C2H6 adsorbed on Al-terminated Al3Ta(110) by rev-vdW-DF2 (remark: this method missed its lab check) -> E_ad (negative = bound) -0.21 eV, energy of formation from CH4(g) and H2(g) 0.50 eV
atomic O adsorbed on hydroxylated bixbyite In2O3(111), with 3.4 bridging OH per nm², coverage 0.56 per nm² by RPBE-D3//r²SCAN+rVV10 (remark: not checked against measurements; a bond of the surface opens) -> energy of adsorption, negative when adsorption is favorable -2.05 eV, adsorption energy relative to ½ O2 0.84 eV
SiO2(101) (α-cristobalite, 4.9 F nm⁻²), C atom (bonded to 3 H and N; one of 2 alike) of intact adsorbed SiMe3(NMe2), coverage 0.61 per nm² by r²SCAN+rVV10 -> C–H bond length 1.09 Å, C–N bond length 1.49 Å, height above the topmost non-hydrogen atom of the adsorbate-free surface 1.1 Å
low-density non-crystalline InGaZnO4 (mass density 5.53 g/cm³), Zn atom (bonded to 5 O; 3.65 Å from the defect) at an O vacancy holding one H (charge +1; as H on metal; the missing O was bonded to 3 In and 1 Zn; nearest metals In at 1.8 Å, In at 2.5 Å, In at 2.8 Å, In at 2.9 Å and Zn at 3.0 Å) by DFT (r2SCAN) (remark: not checked against measurements; a learned potential made the glass; without the cell's charged background, about 0.2 eV higher per unit of positive charge; with the core hole its sign may differ) -> Zn 1s BE shift (initial state only) vs. mean Zn BE of the defect-free film -0.12 eV, ΔE_B(Zn 1s, initial state) with respect to the same site in the defect-free cell 0.05 eV
the reaction SiClF* → SiF* + Cl* on Ni-terminated δ-Ni2Si(100) (axes b < a < c) by harmonic transition-state theory on r²SCAN+rVV10//rev-vdW-DF2 (remark: the same calculation in rev-vdW-DF2 missed its lab check on barriers) -> log10(k_f/s⁻¹) at 200 °C 10.2, log10(k_f/s⁻¹) at 300 °C 10.6, log10(k_f/s⁻¹) at 400 °C 10.9, log10 of the site-normalized backward rate constant in s⁻¹ at unit coverages, 300 °C 11.3
transition state of the gas-phase reaction Hf(MeCp)2(CH3)2 + cyclo[CH2SiH2CH2SiH2] → Hf(CH2SiH2CH2SiH2CH3)(MeCp)2(CH3), singlet path; second reactant: a molecular model of a carbosilane ring of two Si; surface modeled: a low-k organosilicate by ωB97X-D3(BJ) (remark: another of the model's groups binds in the highest saddle, which may lie too low) -> length of the breaking Hf–C bond 2.60 Å, Mayer bond order of the breaking Hf–C bond 0.55, length of the breaking Si–C bond 2.02 Å, Mayer bond order of the breaking Si–C bond 0.74, d(Hf–C) of the forming bond 2.53 Å, Mayer bond order (MBO) of the Hf–C bond being formed 0.45
Al(CH3)* on Al/Ni-terminated NiAl(110) precovered with 12.8 Al*/nm², 0.94 nm² cell by rev-vdW-DF2 -> shortest bond between an Al atom of the adsorbate and an Al atom of the surface 2.81 Å, d(Al–C) in the adsorbate 1.98 Å, d(C–H) in the adsorbate 1.10 Å
silicon oxycarbide (amorphous, 9 at% C, 0 at% H, model formula Si42C10O64), reaction Si-O + H2O → Si-OH + H-O of one molecule with one Si-O bond, at one 1.63 Å bond picked as typical, with the attacked Si bonded to 4 O, and the leaving O to 2 Si at an angle of 134° to the bond by transition-state theory on r²SCAN+rVV10 (remark: not checked against measurements; the glass is a bond-switching model; may be several orders of magnitude too high; the attacked bond doesn't fully break; no tunnelling or back reaction) -> common logarithm of the rate constant in s⁻¹ at T = 25 °C, given a molecule neighboring the bond -9.8, decadic logarithm of the rate in s⁻¹, normalised per bond, with the dissolved molecules in equilibrium with 1 bar of gas at 25 °C -15.7
amorphous Si2N2O with 1.7 NH2, 3.4 OH and 3.4 NH per nm², reaction N-H* + SiMe3(NMe2) → N-SiMe3* + HNMe2 (SiMe3(NMe2) = (dimethylamino)trimethylsilane), 1.18 nm² cell by r²SCAN+rVV10 (remark: its edge-sharing tetrahedra may be unusually reactive; one patch of a glass that a learned potential made; the slab has a lower form) -> product-state length of the newly formed Si–N bond 1.77 Å
oxygen vacancy in amorphous In–Ga–Zn–O (In:Ga:Zn = 4:2:3), 168-atom sample no. 1 by DD-PBE0 (remark: a learned potential made the glass; not checked against measurements; corrected for the glass's own relaxation) -> thermodynamic (+2/0) level measured downwards from the conduction band minimum, with the site optimized separately for each charge state -0.06 eV
MoO2Cl2 on unpassivated GaAs(110), coverage 0.74 per nm², intact by ωB97M-V//r²SCAN+rVV10 (remark: the same calculation in r2SCAN+rVV10 missed its lab check) -> energy of adsorption, negative when adsorption is favorable -1.26 eV
the gas-phase dissociation AlCl2(NHMe)⁻ → AlCl(NHMe) + Cl⁻ by ωB97M-V//ωB97X-D3(BJ) (remark: not checked against measurements) -> energy of dissociation at 0 K 2.13 eV
Si• with Ge, O and Si back bonds near the interface of HfO2/SiO2 on Si0.75Ge0.25(001) coherently strained to Si, 0.6 Å into the Si0.75Ge0.25 from interface 1, the upper (001) face of Si0.75Ge0.25 against SiO2, total charge 0, reaction: Si-H + NH3 → Si-NH2 + H2 by RPBE (remark: one path at one site in one model; an end point may not be fully relaxed; not checked against measurements) -> initial state (IS) energy with the noninteracting neutral passivated defect and NH3 gas molecule as the reference -1.25 eV, transition-state energy E_TS referenced to the isolated neutral passivated dangling bond and NH3(g) 2.49 eV
reaction Ta(CH3NCH2)(N(CH3)2)* → Ta(N(CH3)2)* + CH3NCH2* on Si-terminated TaSi2(10-12) by harmonic transition-state theory on RPBE//rev-vdW-DF2 (remark: the saddle has no imaginary mode on a rigid slab; the barrier may be too low, as DFT didn't follow the whole path) -> log10(k_f/s⁻¹) at 200 °C 1.9, log10(k_f/s⁻¹) at 300 °C 3.8, log10(k_f/s⁻¹) at 400 °C 5.2, log10 of the site-normalized backward rate constant in s⁻¹ at unit coverages, 300 °C 2.6
reaction TiH(N(CH3)2)2Cl* + H* → Ti(N(CH3)2)2Cl* + H2* on Al-terminated Al3Ti(110) by harmonic transition-state theory on rev-vdW-DF2 (remark: this method missed its lab check on barriers; the saddle is only one stage's, and another may be higher; DFT didn't follow the whole path) -> log₁₀(k_1/s⁻¹), forward step, per site with θ = 1 for each adsorbed reactant, T = 200 °C 4.6, log₁₀(k_1/s⁻¹), forward step, per site with θ = 1 for each adsorbed reactant, T = 300 °C 6.1, log₁₀(k_1/s⁻¹), forward step, per site with θ = 1 for each adsorbed reactant, T = 400 °C 7.1, log10 of the site-normalized backward rate constant in s⁻¹ at unit coverages, 300 °C 5.7
amorphous In-Ga-Zn oxide (In:Ga:Zn = 3:1:1), O atom (bonded to 2 In and 1 Ga; 3.39 Å from the defect) at interstitial H (charge +1; as a hydroxyl; nearest metals Ga at 2.5 Å, Zn at 2.6 Å, In at 2.7 Å, In at 2.9 Å and In at 3.1 Å) by HSE06 on r²SCAN geometries (remark: such values missed their lab check; a learned potential made the glass) -> ¹⁷O quadrupole coupling constant (C_Q) 4.79 MHz
amorphous HfO2 with 6.7 OH per 100 Å² of surface, reaction O-H* + Hf(NEtMe)4 → O-Hf(NEtMe)3* + HNEtMe (Hf(NEtMe)4 = tetrakis(ethylmethylamido)hafnium) at a full inhibitor layer of acetic acid (bound by AcOH + OH* → C2H3O2* + H2O; 6.7 per nm²), less one molecule per cell,, 1.19 nm² cell, gas at 10 Pa by transition-state theory on rev-vdW-DF2//r²SCAN+rVV10 (remark: not checked against measurements; a surface atom is drawn up, over an unknown barrier; crowded by its periodic images; from a constrained structure, not a true saddle; one patch of a glass that a learned potential made; the separated products may be too high; the true top may be higher; with estimated vibrations) -> log10(net TOF / s⁻¹) at 150 °C, without competing reactions -10.7, log10(net TOF / s⁻¹) at 250 °C, without competing reactions -10.1, log10(net TOF / s⁻¹) at 350 °C, without competing reactions -9.6
tantalum at the Σ5 [001](210) symmetrical tilt grain boundary in fcc rhodium, substituting for Rh, 6.19 solute atoms per nm² by PBEsol + Landauer transport (remark: the same calculation in r2SCAN missed its lab check on pure metals' clean boundaries; may not be converged) -> solute-induced increase in specific grain boundary resistance 0.487 fΩ m², RA product 0.805 fΩ m², average electron reflection coefficient 65.3 %, Landauer conductance per unit cross-sectional area 0.8118 ×10¹⁵ S/m²
CHOH* dissociation to HCO* + H* at the (110) surface of tungsten by harmonic transition-state theory on RPBE//rev-vdW-DF2 -> log10(k_f/s⁻¹) at 200 °C 8.0, log10(k_f/s⁻¹) at 300 °C 8.9, log10(k_f/s⁻¹) at 400 °C 9.5, log10 of the site-normalized backward rate constant in s⁻¹ at unit coverages, 300 °C -4.2
the gas-phase dissociative electron attachment e⁻ + AlH(OH2) → AlH⁻ + H2O by ωB97M-V//ωB97X-D3(BJ) (remark: not checked against measurements; a structure keeps a stray imaginary mode) -> thermochemical threshold E_th(0 K) 0.31 eV
solid Mo(C16H20)(Me)2 (C16H20 has SMILES CC(C)(c1ccc[cH-]1)C(C)(C)c1ccc[cH-]1), molecular crystal, space group P21/c, 4 formula units per primitive cell, hypothetical packing copied from the W analogue by rev-vdW-DF2 -> volumetric mass density 1.511 g/cm^3, lattice parameter (unique axis) 13.122 Å
zinc- and hafnium-codoped wurtzite Al0.67Sc0.33N, with 4.17% and 4.17% of cation sites occupied, respectively, stress-free, one quasi-random Al28Sc16Hf2Zn2N48 cell by r²SCAN+rVV10 (remark: not checked against measurements) -> lattice parameter a 3.292 Å, unit-cell dimension along the c axis 5.002 Å
gas-phase dissociative electron attachment e⁻ + Si(NMe2)3(OEt) → Si(NMe2)3 + OEt⁻ by B2GP-PLYP-D3(BJ)//ωB97X-D3(BJ) (remark: not checked against measurements) -> thermochemical threshold E_th(0 K) 3.57 eV
an O vacancy near the interface of amorphous Al2O3 on bixbyite In2O3(001), 2.4 Å into the bixbyite In2O3 from interface 1, at a site bonded to 4 In by hybrid DFT (HSE06) (remark: one site in one model) -> net spin moment of the cell at charge +2 0.00 Bohr magnetons, shortest In-In distance across the vacancy in charge state +2 3.66 Å